Calculated properties

| Compound | Symmetry | Case | Method | Theoretical electronic band gap [eV] | experimental value |
|---|---|---|---|---|---|
| LuLaTe6 | #38 | - | vdW-DF-C09 | 0.00 | - |
| wurtzite ZnS | - | uniaxially strained by -3% along [11-20] | LDA | 1.92 | unstrained ZnS (2H, P63mc): band gap 3.91 eV (2 K, gap at Gamma) |